Simulation summary

Ni7PtCoPd3 (Pmm2, no. 25) (on the lattice of Fe3CoPtNi7) was studied in optB86b-vdW, where its net magnetization equals 0.63 μB/atom.
CeZnIn (P63/mmc) (+2.25% biaxial strain in the (11-20) plane) was studied in HSEsol (remark: doubtful: the cells may be in different spin or electronic states, so their differences needn't come from the stated change), where its net magnetization equals 0.49 μB/atom.
Within GGA-PBEsol, La2FeO4 (Fmmm) (remark: doubtful: it relaxed to a cell whose proportions differ from the given one's by over 8%) is found to have a net magnetization of 0.39 μB/atom.
Within HSE06 hybrid DFT, BaCaMn4As4 (Pm) (+1% biaxial strain in the (001) plane) (remark: doubtful: the result may have an error that comes from the set-up or the analysis) is found to have a net magnetization of 0.00 μB/atom.
Within GGA-PBEsol, Co2B (I4/mcm, no. 140) (+2.4% biaxial strain in the (001) plane) is found to have a net magnetization of 0.60 μB/atom. Measurements on unstrained Co2B (Al2Cu type, I4/mcm) find a saturation moment per atom of 0.507 μB (bulk magnetic measurements).
Within r2SCAN meta-GGA, Al5NiPt2Co2 (Amm2, no. 38) (+2.4% uniaxial strain along [010], other dimensions held) is found to have a net magnetization of 0.19 μB/atom.
Within GGA-PBEsol, CrFe5Si2 (I4/mmm) (remark: doubtful) is found to have a net magnetization of 0.35 μB/atom.
Within GGA-PBEsol, CoPtFe5Mn (Amm2, no. 38) (at 7.5 GPa) is found to have a net magnetization of 2.16 μB/atom.
Within PBEsol+SOC, Pu2Pt2Ge (P4/mbm) (remark: not the ground state) is found to have a net magnetization of 1.81 μB/atom.
Within HSE06 hybrid DFT, ordered MnS0.5Te0.5 (Pmc21, no. 26) is found to have a net magnetization of 2.50 μB/atom.
Sn6Mn (Cmcm, no. 63) (at 1 GPa) was studied in GGA-PBEsol, where its net magnetization equals 0.43 μB/atom.
Al3U (Pm-3m, no. 221) (+1.5% uniaxial strain along [001]) was studied in HSE06 hybrid DFT (remark: not the ground state), where its net magnetization equals 0.70 μB/atom.